Simulation summary

1. trigonal RaFeOsO$_6$ in P312: r2SCAN+U modulus of the oxygen nuclear quadrupole coupling e²Qq/h 3.93 MHz, highest ν$_{NQR}$(O) 1.09 MHz
2. PdTi5S10 in P-1: DFT-r2SCAN average QTAIM atomic volume of Pd 15.8 Å^3, average QTAIM atomic volume of Ti 8.8 Å^3, average QTAIM atomic volume of S 24.1 Å^3
3. GeSi3O8 in P3221: DFT-r2SCAN avg. Bader charge (Ge) 2.61 e, avg. Bader charge (Si) 3.36 e, avg. Bader charge (O) -1.59 e
4. Y3RuAg in C2/m: DFT-r2SCAN Y 4d partial density of states at the Fermi level per eV per Y atom 0.70, Ru 4d partial density of states at the Fermi level per eV per Ru atom 0.24, Ag 4d partial density of states at the Fermi level per eV per Ag atom 0.050